DFT results

| formula | case | theory | remark | relative stability of substitutional Zn (energy above the lowest-energy Zn state there) [eV] | energy of the Zn–vacancy pair on the Cu lattice sites above the Zn ground-state configuration there [eV] | excess energy of interstitial or interstitialcy Zn over the most favorable Zn state there [eV] |
|---|---|---|---|---|---|---|
| Zn diffusion along the coincidence interface of Cu(111) with Ti(0001) | matched at 4:3 surface cells, rotated by 30°, Ti strained by -0.6% and -0.6% | RPBE | the same calculation in r2SCAN missed its lab check; an idealized interface | 0.00 | 0.68 | 0.87 |